Experimentally, unstrained NbCo2Al (Fm-3m) has a saturation moment per atom of 0.338 μB (at 4.2 or 5 K).
Q: What does LDA give for L21 NbCo2Al (-1% uniaxial strain along [001])?
A: The magnetic moment per atom is 0.4 Bohr magnetons per atom.